DFT results

Q: What does DFT-PBEsol give for Ca3Al3Ge2NbO14 (P321)?
A: The second-order elastic constant C33 is 234.9 GPa, the second-order elastic constant C44 is 42.96 GPa, the Voigt-Reuss-Hill Poisson ratio ν_VRH is 0.340, the polycrystalline longitudinal sound velocity is 6.317 km/s, the polycrystalline transverse sound velocity is 3.112 km/s and the Debye temperature from elastic constants is 453.0 K.